{"compound": "tetragonal Mg2CuAlTe4", "space_group": "I-42m, No. 121", "method": "PBEsol", "bulk elastic modulus [GPa]": 45}